Calculated properties

Crystal & Space group & Case & experimental value & Theory & Result \\
\hline
cubic PbTiF6 (lead titanium fluoride) & Fm-3m & - & - & r²SCAN+U & calculated density 3.78 g/cm^3; decomposition energy (negative if stable) -6 meV/atom \\
Cs2MnCl6 & Fm-3m & - & - & r²SCAN+rVV10 & calculated density 3.45 g/cm^3; decomposition energy (negative if stable) -79 meV/atom; E_coh 3.29 eV atom⁻¹ \\
V2InN & P63/mmc & - & - & r²SCAN & calculated density 7.03 g/cm^3; decomposition energy (negative if stable) 88 meV/atom; E_coh 4.86 eV atom⁻¹; electronic density of states at the Fermi level N(EF) 0.25 per eV per atom \\
tetragonal MgZnGeSe4 & I-4 & - & - & r²SCAN+rVV10 & calculated density 4.45 g/cm^3; decomposition energy (negative if stable) 36 meV/atom; E_coh 3.38 eV atom⁻¹ \\
NaLi5(CO3)3 & P31 & - & - & HSE & calculated density 2.25 g/cm^3; decomposition energy (negative if stable) 22 meV/atom \\
hexagonal intermetallic NiIr & P63/mmc & - & - & r²SCAN & calculated density 16.35 g/cm^3; E_coh 5.85 eV atom⁻¹; electronic density of states at the Fermi level N(EF) 1.035 per eV per atom \\
anti-Th3P4-type La4Sb3 & - & - & - & GGA-PBE & calculated density 6.67 g/cm^3; decomposition energy (negative if stable) -14 meV/atom; E_coh 4.71 eV atom⁻¹; electronic density of states at the Fermi level N(EF) 1.23 per eV per atom \\
rhombohedral intermetallic ScCuSn & R3m & - & - & GGA-PBE & calculated density 6.36 g/cm^3; decomposition energy (negative if stable) 12 meV/atom; E_coh 4.14 eV atom⁻¹; electronic density of states at the Fermi level N(EF) 0.18 per eV per atom \\
cubic LiSrSb (lithium strontium antimonide) & F-43m & - & - & r²SCAN & calculated density 3.52 g/cm^3; decomposition energy (negative if stable) 163 meV/atom; E_coh 2.95 eV atom⁻¹ \\
trigonal ZrSe2 (zirconium selenide) & P-3m1 & - & density 5.47 g/cm³, cohesive energy 5.09 eV per atom (heats of formation) & GGA-PBE & calculated density 4.81 g/cm^3; E_coh 5.17 eV atom⁻¹ \\
RhIrSb2 & P21/m & no spin & - & r²SCAN & calculated density 11.89 g/cm^3; E_coh 4.77 eV atom⁻¹; electronic density of states at the Fermi level N(EF) 0.39 per eV per atom \\
tetragonal UIrPtAlSi & P4/nmm & - & - & r²SCAN & calculated density 12.85 g/cm^3; E_coh 6.32 eV atom⁻¹; electronic density of states at the Fermi level N(EF) 0.712 per eV per atom \\
Li4Mn3O8 & F222 & - & - & r²SCAN & calculated density 4.16 g/cm^3; decomposition energy (negative if stable) 67 meV/atom; E_coh 4.72 eV atom⁻¹ \\
rhombohedral intermetallic Li3Al2 & R-3m & - & - & r²SCAN & calculated density 1.53 g/cm^3; decomposition energy (negative if stable) -8 meV/atom; E_coh 2.58 eV atom⁻¹; electronic density of states at the Fermi level N(EF) 0.19 per eV per atom \\
tetragonal RbMgP (rubidium magnesium phosphide) & P4/nmm & - & - & r²SCAN+rVV10 & calculated density 2.97 g/cm^3; decomposition energy (negative if stable) -118 meV/atom; E_coh 2.86 eV atom⁻¹ \\
NaCd3 & Fm-3m & - & - & r²SCAN & calculated density 6.76 g/cm^3; E_coh 1.15 eV atom⁻¹; electronic density of states at the Fermi level N(EF) 0.29 per eV per atom \\
orthorhombic Ca2GeO4 & Pnma & - & density 3.53 g/cm³ (γ, olivine type) & r²SCAN & calculated density 3.56 g/cm^3; decomposition energy (negative if stable) -34 meV/atom; E_coh 5.58 eV atom⁻¹ \\
tetragonal Mg2Ti3N5 (magnesium titanium nitride) & I41/a & - & - & r²SCAN & calculated density 4.51 g/cm^3; decomposition energy (negative if stable) -2 meV/atom; E_coh 5.79 eV atom⁻¹; electronic density of states at the Fermi level N(EF) 0.22 per eV per atom \\
Li2Mo2O7 & C2 & - & - & r²SCAN & calculated density 2.43 g/cm^3; decomposition energy (negative if stable) 43 meV/atom; E_coh 5.31 eV atom⁻¹ \\
trigonal RbSc(SO4)2 & P-3c1 & - & - & r²SCAN & calculated density 2.94 g/cm^3; decomposition energy (negative if stable) -22 meV/atom; E_coh 5.00 eV atom⁻¹ \\
rhombohedral TaS (tantalum sulfide) & R-3m & - & TaS (phase not stated): density 9.2 g/cm³ & GGA-PBE & calculated density 8.27 g/cm^3; decomposition energy (negative if stable) 95 meV/atom; E_coh 6.41 eV atom⁻¹; electronic density of states at the Fermi level N(EF) 0.27 per eV per atom \\
orthorhombic KNaTe (potassium sodium telluride) & Pnma & - & - & GGA-PBE & calculated density 3.02 g/cm^3; decomposition energy (negative if stable) -27 meV/atom; E_coh 2.47 eV atom⁻¹ \\
NiMnFeF6 & P312 & - & - & r²SCAN+U & calculated density 4.43 g/cm^3; decomposition energy (negative if stable) 54 meV/atom \\
monoclinic Tb4Nb2O11 (terbium niobium oxide) & Cm & - & - & GGA-PBE & calculated density 7.43 g/cm^3; decomposition energy (negative if stable) 46 meV/atom \\